At the HISS level, H_i near Al2O3/In-terminated InAs(001) (0.9 Å into the amorphous Al2O3 from interface 2, the lower cation-terminated (001) face of InAs against Al2O3, bonded to 1 O at charge +1, bonded to 1 Al at charge -1, Fermi level at the VBM of InAs, against H2 molecules) (remark: one site in one model; not converged with the cell's size; its depth differs with its charge; not checked against measurements) shows a defect formation energy in charge state -1 of 1.91 eV.
At the hybrid DFT (HSE06) level, Zn_Hf defect near the interface between amorphous HfO2 and the amorphous InGaZn4O7 beneath it (1.9 Å into amorphous HfO2 from interface 2, site bonded to 8 O, EF at the VBM of amorphous InGaZn4O7, vs hcp Zn and hcp Hf) (remark: one site in one model; not converged with the cell's size; a hybrid's energy for a metal is a doubtful reference; not checked against measurements) shows a defect formation energy in charge state 0 of 8.51 eV.
According to optB88-vdW//rev-vdW-DF2, CH3CCHC_ads on rhodium (100) (remark: the same calculation in rev-vdW-DF2 missed its lab check) has a ΔE_form (ref. CH4(g) and H2(g)) of 3.43 eV.
According to optB88-vdW//rev-vdW-DF2, Mo(cyclo[CCHCHCHCH]) adsorbed on Si-terminated Mo5Si3(110) (remark: the same calculation in rev-vdW-DF2 missed its lab check) has a formation energy referenced to solid Mo and gas-phase CH4 and H2 of 5.39 eV.